Simulation summary

r²SCAN+rVV10 gives a shorted capacitor of wurtzite Al0.67Sc0.33N (0001) on Al(111) and under Ru(0001) (8 cation planes thick, ordered alloy with zigzag chains of the rarer cation, fcc Al and hcp Ru strained to fit the film, abrupt single-domain model) (remark: not checked against measurements) a lower principal strain of the bottom electrode to fit the film (positive if tensile) of 0.0 %, a higher principal strain of the bottom electrode to fit the film (positive if tensile) of 0.5 %, a lower principal strain of the top electrode to fit the film (positive if tensile) of 0.3 % and a higher principal strain of the top electrode to fit the film (positive if tensile) of 0.8 %.